{"compound": "tetragonal AgTcO4 (001)/cubic BaSe (100)", "method": "r2SCAN+rVV10", "ideal work of separation (W_sep) [J m⁻²]": 0.601, "smallest cross-interface atomic separation [Å]": 2.55, "interfacial dipole shift [eV]": 1.26}
{"compound": "trigonal PtSe2 (0001)/tetragonal CuGaS2 (101)", "method": "r2SCAN+rVV10", "smallest cross-interface atomic separation [Å]": 2.39, "interfacial dipole shift [eV]": -0.175}
{"compound": "hexagonal Nd (0001)/trigonal SrMg2Bi2 (0001)", "method": "r2SCAN+rVV10", "smallest cross-interface atomic separation [Å]": 3.12, "interfacial dipole shift [eV]": 0.192}
{"compound": "P21/c MoO2(010) on P21/c La2SiO5(010)", "method": "r2SCAN+rVV10", "smallest cross-interface atomic separation [Å]": 1.91, "interfacial dipole shift [eV]": 2.13}
{"compound": "tetragonal TaO2 (101)/rhombohedral ZnSnF6 (01-12), coincidence cell 2", "method": "r2SCAN+rVV10", "remark": "this method failed a lab check: work of separation", "ideal work of separation (W_sep) [J m⁻²]": 2.89}
{"compound": "Ga2AsSb (001) covered by Er3Si5", "method": "r2SCAN with HSE06 band edges", "remark": "this method failed a lab check: a barrier's change between two contacts on one III–V crystal; this method failed a lab check: a barrier's change between two nitrides or other such compounds on Si or Ge; 4f levels left out", "electron barrier height [eV]": -0.185, "hole barrier height [eV]": 0.596}
{"compound": "orthorhombic RuB2 (110)/tetragonal MgGeAs2 (110)", "method": "r2SCAN+rVV10", "remark": "this method failed a lab check: work of separation", "ideal work of separation (W_sep) [J m⁻²]": 1.80}
{"compound": "tetragonal ZnSb2O6 (100) with a tetragonal Mo5Si3 (100) overlayer", "method": "r2SCAN+rVV10 with HSE06 band edges", "remark": "this method failed a lab check: a barrier's change between two metals on one substrate", "electron barrier height [eV]": -0.329, "hole barrier height [eV]": 3.14}
{"compound": "tetragonal Ga2AsP (001) [zincblende (100)] with a hexagonal Tb (10-10) overlayer", "method": "r2SCAN+rVV10 with HSE06 band edges", "remark": "this method failed a lab check: a barrier's change between two metals on one substrate; 4f levels left out", "electron barrier height [eV]": 0.812, "hole barrier height [eV]": 0.948}
{"compound": "hexagonal AlN (11-20) with a cubic LaPb3 (110) overlayer", "method": "r2SCAN+rVV10 with HSE06 band edges", "remark": "this method failed a lab check: a barrier's change between two metals on one substrate", "electron barrier height [eV]": 2.53, "hole barrier height [eV]": 3.11}
{"compound": "ZrCuSiP", "space_group": "P4/nmm", "system": "(1 1 2) surface plane", "method": "DFT (r2SCAN)", "γ_surf [J m⁻²]": 1.55}
{"compound": "two-layer BiSbTe3", "method": "r2SCAN+rVV10", "remark": "this method failed a lab check: work of separation", "work of adhesion (Wad) [J m⁻²]": 0.310}
{"compound": "cubic Cu (100)/orthorhombic GeAsSe (001)", "method": "r2SCAN+rVV10", "remark": "this method failed a lab check: work of separation", "ideal work of separation (W_sep) [J m⁻²]": 1.02}
{"compound": "In0.5Ga0.5P/In0.8125Al0.0625Ga0.125P heterojunction, coherently strained to (001)-oriented GaAs", "method": "HSE06 + SOC", "conduction band step from In0.5Ga0.5P to In0.8125Al0.0625Ga0.125P [eV]": -0.210, "valence band step from In0.8125Al0.0625Ga0.125P to In0.5Ga0.5P [eV]": -0.0758, "calculated band gap Eg of In0.5Ga0.5P [eV]": 1.94, "calculated band gap Eg of In0.8125Al0.0625Ga0.125P [eV]": 1.65}
{"compound": "Pbcn CaNb2O6(100) on I-42d CuBSe2(101)", "method": "r2SCAN+rVV10", "ideal work of separation (W_sep) [J m⁻²]": 1.24, "smallest cross-interface atomic separation [Å]": 1.95, "interfacial dipole shift [eV]": -3.86}
{"compound": "GaAs (110) covered by Pt2Ge", "method": "r2SCAN with HSE06 band edges", "remark": "this method failed a lab check: a barrier's change between two contacts on one III–V crystal; this method failed a lab check: a barrier's change between two nitrides or other such compounds on Si or Ge", "electron barrier height [eV]": 0.692, "hole barrier height [eV]": 0.533}
{"compound": "LaOI/Cu2WS4 vdW heterojunction", "method": "r2SCAN+rVV10", "interlayer binding energy per unit area [meV/Å^2]": 10.4, "interlayer distance d [Å]": 3.52, "dipole-induced potential step at the interface [eV]": -0.0604}
{"compound": "trigonal La2O3 (0001) covered by rhombohedral RbSmO2 (10-14)", "method": "r2SCAN+rVV10 with HSE06 band edges", "remark": "4f levels left out", "valence band step from La2O3 to RbSmO2 [eV]": 0.168, "conduction band step from La2O3 to RbSmO2 [eV]": -0.221}
{"compound": "Im-3m Nb(100) on I4/mmm Ca4As2O(001)", "method": "r2SCAN+rVV10", "smallest cross-interface atomic separation [Å]": 3.03, "interfacial dipole shift [eV]": 1.99}
{"compound": "Nb2CS2–GaSe monolayer interface", "method": "r2SCAN+rVV10 with HSE06 band edges", "remark": "this method failed a lab check: a barrier's change between two contacts, against spectra", "electron barrier height [eV]": 2.18, "hole barrier height [eV]": 0.809}
{"compound": "trigonal SiO2 (01-11) covered by cubic AlSb (110)", "method": "r2SCAN+rVV10 with HSE06 band edges", "valence band step from SiO2 to AlSb [eV]": 3.94, "conduction band step from SiO2 to AlSb [eV]": -2.37}
{"compound": "P42/nmc ZrO2(001) on Ia-3 In2O3(100), fit 2", "method": "r2SCAN+rVV10", "ideal work of separation (W_sep) [J m⁻²]": 1.70, "smallest cross-interface atomic separation [Å]": 2.15, "interfacial dipole shift [eV]": -0.511}
{"compound": "tetragonal Cu2CdGeTe4 (001) with a cubic Ir3Ge7 (100) overlayer", "method": "r2SCAN+rVV10 with HSE06 band edges", "remark": "this method failed a lab check: a barrier's change between two metals on one substrate", "electron barrier height [eV]": 0.167, "hole barrier height [eV]": 0.358}
{"compound": "amorphous ErScO3 on top of 4H-SiC", "method": "r2SCAN with hybrid band edges", "remark": "a learned potential made the glass; this method failed a lab check: barrier for electrons; 4f levels left out", "conduction band step from 4H-SiC to ErScO3 [eV]": 0.0400}
{"compound": "hexagonal Mg3BN3 (10-10) covered by cubic Na2Te (110)", "method": "r2SCAN+rVV10 with HSE06 band edges", "valence band step from Mg3BN3 to Na2Te [eV]": 0.0645, "conduction band step from Mg3BN3 to Na2Te [eV]": 0.206}
{"compound": "GaSe/In2Se3-oct vdW heterojunction", "method": "r2SCAN+rVV10 with HSE06 band edges", "conduction band step from In2Se3-oct to GaSe [eV]": 1.92}
{"compound": "hexagonal Mg (0001)/cubic IrAs3 (100)", "method": "r2SCAN+rVV10", "remark": "this method failed a lab check: work of separation", "ideal work of separation (W_sep) [J m⁻²]": 1.88}
{"compound": "amorphous SiO2/HfO2 with a mixed-oxide dipole layer (75% Ce, 25% Y)", "method": "DFT (r2SCAN)", "remark": "a learned potential made the glass", "Vt shift [V]": -0.464, "added thickness [Å]": 2.91, "relative energy per cation (crystalline oxide = 0) [eV]": 0.396}
{"compound": "orthorhombic BaSi2O5 (100) with a tetragonal Gd2BiO2 (101) overlayer", "method": "r2SCAN+rVV10 with HSE06 band edges", "remark": "this method failed a lab check: a barrier's change between two metals on one substrate; 4f levels left out", "electron barrier height [eV]": 1.69, "hole barrier height [eV]": 4.99}
{"compound": "R-3m PtCoO2(11-20) on R-3m NaScO2(10-14), fit 4", "method": "r2SCAN+rVV10 with HSE06 band edges", "remark": "this method failed a lab check: a barrier's change between two metals on one substrate", "electron barrier height [eV]": 2.79, "hole barrier height [eV]": 3.00}
{"compound": "chalcopyrite BeGeAs2", "method": "DFT (r2SCAN)", "enthalpy of formation [eV atom⁻¹]": -0.24}
{"compound": "amorphous Ti0.8Mg0.2O1.8 on top of GaN", "method": "r2SCAN with hybrid band edges", "remark": "a learned potential made the glass", "valence band step from Ti0.8Mg0.2O1.8 to GaN [eV]": 1.07}